At the rev-vdW-DF2 level, SiH4 adsorbed on Si-terminated Mo3Si(110) precovered with 6.7 I per nm² (1.35 nm² cell) (remark: an adsorbed state may be short-lived) shows a q_Bader(ads) of -0.01 e, a work function shift upon adsorption of 0.00 eV and a top harmonic vibrational frequency of the adsorbed species of 2181 1/cm.